Calculated properties

Crystal  Space group  Method  Result
FeSnF₆  P1̄  r2SCAN+U  bulk over shear modulus 1.13; longitudinal sound speed 3.38 km/s; transverse sound speed 2.16 km/s; mean sound speed 2.37 km/s; Debye temperature 295 K; minimum lattice thermal conductivity 0.75 W/(m K)
CrCoIr₂  Pmm2  r2SCAN meta-GGA  absorption of a small sphere in water (400 to 700 nm) 8.1 μm²/μm³; absorption of a small sphere in water (700 to 1350 nm) 3.0 μm²/μm³